Calculated properties

Ba1 Sb1 Sr1 (#139), element: F / r²SCAN+rVV10 / abs(ΔV) per F atom added 7.0 Å^3
VOF (P-6m2) / DFT (PBE) / site magnetic moment (max.) 1.18 μB / μ_0M_s 0.00 T / magnitude of the spin polarisation P at the Fermi energy 0.0 % / E(lowest non-FM order) − E(FM) -37 meV per magnetic atom
La1 Na1 O6 Tc2 (#155) / DFT (r2SCAN) / ΔEf -2.30 eV/atom
LaRh2Be2 (I4/mmm) / DFT (PBE) / ΔEf -0.51 eV/atom
spinel Mn2FeO4 (#141) / r²SCAN+U / density ρ 4.96 g/cm3 / signed distance to the hull of all other phases (positive above) 39 meV per atom / density of states at the Fermi level 0.52 per eV per atom
Pt2 Se3 Te1 (#156) / DFT (r2SCAN) / net magnetization 0.00 Bohr magnetons per atom
Pt3 Rb2 Se4 (#69) / HSEsol / ΔEf -0.84 eV/atom
lithium bismuthate (LiBiO3) (#161) / hybrid DFT (HSE06) / calculated smallest valence-to-conduction band separation at the same k-point 2.01 eV; vs measured: LiBiO3 (Pccn): optical gap 1.63 eV (diffuse reflectance)